{"formula": "In3Al2P5 (100)", "sg": "I-4m2", "case": "4.0 Å film", "xc": "GGA-PBE", "remark": "doubtful: it includes the strain energy of another functional's geometry", "surface energy [J/m²]": 0.55}
{"formula": "Ta2WMo2 (010)", "sg": "Fmmm", "case": "9.1 Å film", "xc": "r²SCAN", "density of states within about 0.2 eV of the Fermi level [states/eV per atom]": 0.688}
{"formula": "InGa2AlO6", "sg": "Cm", "xc": "r2SCAN+D4", "hole mass (harmonic mean over directions) [m_e]": 2.816}
{"formula": "SnSi5Ge6", "sg": "P3m1", "xc": "r²SCAN", "calculated gap between filled and empty levels [eV]": 0.039}
{"formula": "SnSi4C2Ge3", "sg": "Cm", "xc": "r²SCAN", "remark": "doubtful: it includes the strain energy of another functional's geometry", "energy of formation [eV per atom]": 0.22}
{"formula": "Al5InTeSe3S2", "case": "nanosheet", "xc": "r2SCAN+D4", "remark": "doubtful", "electron affinity [eV]": 3.66}
{"formula": "Zn5SSe3Te", "sg": "Imm2", "xc": "GGA-PBEsol", "volume [Å³ per atom]": 22.7}
{"formula": "Sb2Te3", "sg": "R-3m", "case": "sheet, 1 layer", "xc": "HSE06", "calculated band gap [eV]": 1.02, "experiment": "bulk Sb2Te3 (tetradymite, R-3m): band gap 0.3 eV (298 K)"}
{"formula": "In2Ga2As3Sb", "sg": "Cm", "case": "(010) surface, 4.2 Å film", "xc": "GGA-PBEsol", "mean distance to the nearest neighbour [Å]": 2.494, "distance between the film's outermost nuclei [Å]": 3.307, "shortest distance between two atoms [Å]": 2.413}
{"formula": "Al3N2P", "sg": "Imm2", "xc": "GGA-PBE", "energy of formation [eV per atom]": -0.95}
{"formula": "YSc4AlN6", "sg": "Cm", "xc": "MACE-MPA-0 (machine-learned potential)", "energy of formation [eV per atom]": -1.70}
{"formula": "HfSSe", "sg": "C2/m", "case": "sheet, 1 layer", "xc": "LDA", "remark": "doubtful: it includes the strain energy of another functional's geometry", "energy of formation [eV per atom]": -1.51}
{"formula": "ScGe2SbTe5", "sg": "P3m1", "case": "neutral Vac_Te (next to 3 Sc), 36-atom cell", "xc": "rev-vdW-DF2", "mean outward shift of the defect site's first shell of neighbours [Å]": 0.115, "largest shift of a host atom [Å]": 0.194}
{"formula": "MoP2", "sg": "C2/m", "case": "(100) surface, 14.9 Å film", "xc": "GGA-PBEsol", "remark": "doubtful: it includes the strain energy of another functional's geometry", "surface energy [J/m²]": 1.71}
{"formula": "MnFeCo6Si8", "sg": "R3", "xc": "PET-OMat-S (machine-learned potential)", "volume [Å³ per atom]": 11.0}
{"formula": "fluorite CdF2 (110)", "sg": "Fm-3m", "case": "7.5 Å film", "xc": "GGA-PBE", "surface energy [J/m²]": 0.66}